Simulation summary

Hg3SnTe5Zn in R3m, rhombohedral
functional: PBE0
volume: 35.9 Å³/atom

K2PtS2 in Cmc21, orthorhombic
functional: HSE06
calculated smallest direct gap: 2.933 eV

α-Bi2O5Se, +0.8% (100) biaxial strain
functional: PET-OMat-S+D3(BJ) (machine-learned potential)
remark: without LO-TO splitting
highest zone-center phonon: 775 cm-1

BaAlSnH in P3m1
functional: r²SCAN+D3(BJ)
volume: 24.2 Å³/atom

Au2CuSc3 in P4/mmm, tetragonal
functional: PBEsol
elastic constant C33: 150.4 GPa
elastic constant C44: 56.20 GPa
Drude plasma energy (mean over directions): 4.984 eV
Drude plasma energy (in the basal plane): 5.263 eV
Drude plasma energy (along c): 4.372 eV
resistivity times mean free path, ρλ (mean over directions): 10.46 10⁻¹⁶ Ω m²

tetragonal silver indium disulfide, -3% (001) biaxial strain
functional: r2SCAN
strain normal to the (001) plane: 4.496 %

ordered ZnIn1.5Ga0.5O4 in R-3m, rhombohedral
functional: PET-OMAD-S (machine-learned potential)
volume: 12.1 Å³/atom

Nb5Pd in Cmmm
functional: HSE06
calculated band gap: 0.00 eV